Computed values

With PBEsol, we obtain for monoclinic Ca2Sn2TeSeO12 in C2, no. 5 a ΔE_mix vs. P312 CaSnTeO6 and P312 CaSnSeO6 of 1.881 meV per atom.